crystal  system  functional  remark  result
model SiOCH: methylated a-SiO2, 2.8 Si-CH3 nm⁻², 1.4 OH nm⁻²  reaction O-H* + CoCp(CO)2 → O-Co(CO)2* + CpH (CoCp(CO)2 = dicarbonyl(cyclopentadienyl)cobalt), 1.45 nm² supercell, gas pressure 10 Pa  transition-state theory on rev-vdW-DF2//r2SCAN+rVV10  this method missed its lab check on sticking probabilities; a structure isn't fully relaxed; one patch of a glass that a learned potential made; the slab may have a lower form  log10 of the net rate per site in s⁻¹ at 150 °C, ignoring competing reactions -14.0; log10 of the net rate per site in s⁻¹ at 250 °C, ignoring competing reactions -11.4; log10 of the net rate per site in s⁻¹ at 350 °C, ignoring competing reactions -9.6; log10 of the net rate per site in s⁻¹ at 450 °C, ignoring competing reactions -8.4
amorphous Si3N4, surface groups: 4.3 NH2/nm² + 4.3 NH/nm²  reaction N-H* + Ru(EtCp)(dmpd) → N-Ru(EtCp)* + Hdmpd (Ru(EtCp)(dmpd) = (2,4-dimethylpentadienyl)(ethylcyclopentadienyl)ruthenium) at a full inhibitor layer of acetic acid (bound by AcOH + NH2* → C2H3O2* + NH3; 4.3 per nm²), 1.16 nm² supercell, gas pressure 10 Pa  transition-state theory on r2SCAN+rVV10  not checked against measurements; from a constrained structure, not a true saddle; its edge-sharing tetrahedra may be unusually reactive; one patch of a glass that a learned potential made; the slab has a lower form; with estimated vibrations  log10 of the net rate per site in s⁻¹ at 150 °C, ignoring competing reactions -24.9; log10 of the net rate per site in s⁻¹ at 250 °C, ignoring competing reactions -20.3; log10 of the net rate per site in s⁻¹ at 350 °C, ignoring competing reactions -17.2